{"compound": "lanthanum palladium oxide LaPdO3", "space_group": "Pnma", "system": "(001) face, terminated by 2 O over O", "method": "r2SCAN meta-GGA", "surface energy [J/m²]": 0.9}
{"compound": "Cu2MgSnS4", "space_group": "I-42m", "system": "(102) surface, ending in Cu2MgSnS4 over Cu2MgSnS4", "method": "r2SCAN meta-GGA", "surface energy [J/m²]": 0.6}
{"compound": "(100)-oriented PrMoO4Br surface", "space_group": "P-1", "system": "terminated by O over O and Br", "method": "r2SCAN meta-GGA", "surface energy [J/m²]": 0.3}
{"compound": "(001)-oriented Sn2H3CPO3Cl2 surface", "space_group": "P-1", "system": "terminated by Cl over Sn", "method": "r²SCAN+rVV10", "surface energy [J/m²]": 0.3}
{"compound": "(011)-oriented gamma-orthorhombic boron surface", "system": "terminated by B over B, B and B", "method": "r2SCAN meta-GGA", "surface energy [J/m²]": 2.6}
{"compound": "barium cuprate (BaCuO2)", "space_group": "Cmcm", "system": "(001) face, terminated by BaCuO2 over BaCuO2, pattern: 1 of 2 that end so", "method": "r2SCAN meta-GGA", "surface energy [J/m²]": 0.8}
{"compound": "MgCdZn2Te4", "space_group": "I-42m", "system": "(102) surface, ending in MgCdZn2Te4 over MgCdZn2Te4", "method": "r²SCAN+rVV10", "surface energy [J/m²]": 0.4}
{"compound": "PdGeF6", "space_group": "R-3", "system": "(01-12) surface, ending in F over 2 F", "method": "r2SCAN meta-GGA", "surface energy [J/m²]": 0.4}
{"compound": "barium indium oxide Ba4In6O13", "space_group": "Iba2", "system": "(100) face, terminated by a half layer of O over O", "method": "r2SCAN meta-GGA", "surface energy [J/m²]": 0.9}
{"compound": "ZnGa2VO6", "space_group": "C2/c", "system": "(11-1) surface, ending in ZnO over Ga", "method": "r²SCAN+U", "surface energy [J/m²]": 1.0}
{"compound": "(001)-oriented chalcopyrite zinc tin antimonide surface", "system": "terminated by a half layer of Sb over ZnSn", "method": "r²SCAN+rVV10", "surface energy [J/m²]": 0.7}
{"compound": "(0001)-oriented SrPdTeO6 surface", "space_group": "P312", "system": "terminated by a half layer of Sr over 3 O", "method": "r2SCAN meta-GGA", "surface energy [J/m²]": 1.0}
{"compound": "orthorhombic Sr2Si", "space_group": "Pnma", "system": "(001) surface, ending in Sr over Si", "method": "r2SCAN meta-GGA", "surface energy [J/m²]": 0.6}
{"compound": "magnesium niobium sulfide MgNb2S4", "space_group": "Pnnm", "system": "(130) face, terminated by S over S and 2 Nb", "method": "r2SCAN meta-GGA", "surface energy [J/m²]": 1.1}
{"compound": "cadmium zinc oxide CdZn2O3", "space_group": "Cc", "system": "(010) face, terminated by CdZnO over O", "method": "r2SCAN meta-GGA", "surface energy [J/m²]": 1.1}
{"compound": "topaz (Al2SiO4F2)", "system": "(010) face, terminated by F over AlO", "method": "r2SCAN meta-GGA", "surface energy [J/m²]": 1.1}
{"compound": "YTaN2", "space_group": "Pnma", "system": "(001) surface, ending in half a plane of N over Ta, Y, N, N, Y, Ta, 2 N and Ta", "method": "r2SCAN meta-GGA", "surface energy [J/m²]": 2.2}
{"compound": "barium aluminum phosphide Ba3Al2P4", "space_group": "Pnma", "system": "(011) face, terminated by Ba over AlP", "method": "r²SCAN+rVV10", "surface energy [J/m²]": 0.8}
{"compound": "Au3In", "space_group": "Pmmn", "system": "(010) surface, ending in half a plane of AuIn over 2 Au", "method": "r2SCAN meta-GGA", "surface energy [J/m²]": 0.7}
{"compound": "YCu2", "space_group": "Imma", "system": "(001) surface, ending in Y over 2 Cu", "method": "r2SCAN meta-GGA", "surface energy [J/m²]": 1.6}
{"compound": "KCuNpS3", "space_group": "Cmcm", "system": "(010) surface, ending in K over 2 S", "method": "r2SCAN meta-GGA", "surface energy [J/m²]": 0.3}
{"compound": "Rb2U2O7", "space_group": "P21/c", "system": "(001) surface, ending in half a plane of O over O and O", "method": "r2SCAN meta-GGA", "surface energy [J/m²]": 0.6}
{"compound": "(001)-oriented tetragonal lanthanum oxyfluoride surface", "system": "terminated by a half layer of F over La", "method": "r2SCAN meta-GGA", "surface energy [J/m²]": 0.9}
{"compound": "rubidium palladium carbide Rb2PdC2", "space_group": "P-3m1", "system": "(21-30) face, terminated by Rb over PdC2", "method": "r2SCAN meta-GGA", "surface energy [J/m²]": 0.3}
{"compound": "barium strontium titanium oxide Ba2SrTi3O9", "space_group": "Cmm2", "system": "(010) face, terminated by a half layer of O over BaTiO, 2 O and SrTiO", "method": "r2SCAN meta-GGA", "surface energy [J/m²]": 1.1}
{"compound": "(10-14)-oriented GaZr2(PO4)3 surface", "space_group": "R-3c", "system": "terminated by ZrO2 over O", "method": "r2SCAN meta-GGA", "surface energy [J/m²]": 0.8}
{"compound": "zirconium selenide Zr3Se", "space_group": "P42/n", "system": "(001) face, terminated by Se (out of ZrSe) over Zr (out of ZrSe) and Zr", "method": "r2SCAN meta-GGA", "surface energy [J/m²]": 1.5}
{"compound": "(101)-oriented zircon lutetium orthovanadate surface", "system": "terminated by Lu over 2 O", "method": "r2SCAN meta-GGA", "surface energy [J/m²]": 1.1}
{"compound": "(111)-oriented antifluorite rubidium sulphide surface", "system": "terminated by Rb over S", "method": "r²SCAN+rVV10", "surface energy [J/m²]": 0.2}
{"compound": "barium calcium chromium oxide BaCaCr2O8", "space_group": "P-3m1", "system": "(0001) face, terminated by a half layer of Ba over O", "method": "r2SCAN meta-GGA", "surface energy [J/m²]": 0.6}
{"compound": "BiTiTaO6", "space_group": "P-31c", "system": "(10-12) surface, ending in 2 O over 2 O and TiTa", "method": "r2SCAN meta-GGA", "surface energy [J/m²]": 0.7}
{"compound": "(201)-oriented pyrite-type silicon diarsenide surface", "space_group": "Pa-3", "system": "terminated by As over As", "method": "r2SCAN meta-GGA", "surface energy [J/m²]": 0.6}